First-principles data

According to DFT-LDA, the neutral Si vacancy (V_{Si}) in tetragonal PtTiSi (I-4m2, #119) (24-atom supercell, -0.8% in-plane biaxial strain, (001)-oriented in the ordered crystal's frame, pure-element reservoirs) (remark: doubtful: it includes the strain energy of another functional's geometry) has a defect formation energy of 4.28 eV.
At the r2SCAN meta-GGA level, the (100) facet of orthorhombic iron diboride (FeB₂) (Pnma, #62) (7.2 Å thick film) shows a mean distance to the nearest neighbour of 1.787 Å, a distance between the film's outermost nuclei of 5.952 Å and a shortest distance between two atoms of 1.651 Å.
At the GGA-PBEsol level, trigonal Ir₂AgMn₉N₃ (P-3m1, #164) shows a net moment of 1.81 μB per atom.
According to GGA-PBE, the (010) facet of orthorhombic niobium pentoxide (Nb₂O₅) (Pmmn, #59) (6.4 Å thick film) has an ionization potential of 5.91 eV. Measurements on Nb2O5 (phase not stated) find an ionisation energy of 7.79 eV.
At the GGA-PBE level, trigonal Hg₂Cd₂TeSe₃ (P3m1, #156) (remark: doubtful: it includes the strain energy of another functional's geometry) shows an energy of formation of -0.36 eV per atom.
According to TPSS, a neutral B interstitial (Bᵢ) in alpha-boron oxide (periodic cell with 45 atoms) has a net spin moment of the cell of 1 μB and a largest spin moment on one atom of 0.258 μB.
According to GGA-PBE, rhombohedral Zn₂Cd₂SeTe₃ (R3m, #160) (remark: without LO-TO splitting) has a top optical phonon of 184 cm⁻¹.
According to PBE+D3(BJ), the neutral N vacancy (V_{N}) (site 1 of 8) in monoclinic ordered Ge₀.₅Si₂.₅N₄ (Pm, #6) (periodic cell with 28 atoms) (remark: doubtful) has a net spin moment of the cell of 1 μB.
At the GGA-PBE level, the (010) facet of monoclinic Bi₂Na₂S₃Te (Cm, #8) (8.3 Å thick film) shows an ionization potential of 4.83 eV.
According to SevenNet-0 (machine-learned potential), Th4O4Se3S (I4mm) has a bulk modulus of 112 GPa.
At the GGA-PBE level, a N-for-O substitution (N_{O}) (site 3 of 4) in monoclinic LuYSi₂O₇ (C2, #5) (N doping level: 14.3%) shows a lattice constant a of 6.887 Å, a lattice constant b of 8.980 Å, a lattice constant c of 4.808 Å, a mean distance from the doped site to its 2 nearest neighbours of 1.712 Å and a change in volume per atom of 1.696 %.
At the GGA-PBE level, the (010) facet of monoclinic ordered Ga₀.₂₅Al₀.₇₅ (C2/m, #12) (5.8 Å thick film) shows a density of states within about 0.2 eV of the Fermi level of 0.443 states/eV per atom.
According to PET-OMAD-S (machine-learned potential), orthorhombic InB₂P₃ (Imm2, #44) has an energy of formation of -0.14 eV per atom.
According to GGA-PBE, the neutral Se vacancy (V_{Se}) in a sheet of Sb₂SSeTe (periodic cell with 35 atoms) (remark: doubtful) has an ionization potential of 5.06 eV.
At the DFT-LDA level, the (11-20) surface of GaBSb2 (R3m) (4.0 Å film) shows an electron affinity of 4.11 eV.
At the DFT-LDA level, cubic AgRb₂SbCl₆ shows a volume of 27.6 Å³ per atom.
According to PW91, a sheet of rhombohedral SnNiBr₆ (R3, #146) (2-layer-thick film) has a largest spin moment on one atom of 1.392 μB.
According to GGA-PBE, the (010) facet of monoclinic NbTiZr₂N₄ (C2/m, #12) (7.9 Å thick film) has a surface energy of 2.48 J/m².
At the SevenNet-0 (machine-learned potential) level, a neutral Ga interstitial (Gaᵢ) in trigonal GaInScN₃ (P3m1, #156) (24-atom host supercell, chemical potentials taken from the elemental phases) shows a defect formation energy of 3.40 eV.
At the DFT-LDA level, the (010) surface of RbCuBr3 (Pbcn) (12.2 Å film) (remark: not the ground state) shows a net moment of 0.00 μB per atom.
According to GGA-PBE, rhombohedral AgLi (R-3m, #166) has a resistivity times mean free path, ρλ (along c) of 10.31 10⁻¹⁶ Ω m².
According to GGA-PBEsol, a (110) film of TaTiSi₄ (slab thickness of about 8 Å, surface indexed in the ordered cell) has a density of states within about 0.2 eV of the Fermi level of 0.544 states/eV per atom.
At the GGA-PBE level, monoclinic SnCSi₁₀ (Cm, #8) shows a mean distance from Sn to its 4 nearest neighbours of 2.471 Å and a mean distance from C to its 4 nearest neighbours of 2.111 Å.
At the HSE03 level, hexagonal VSeS (P-6m2, #187) shows a largest spin moment on one atom of 1.085 μB.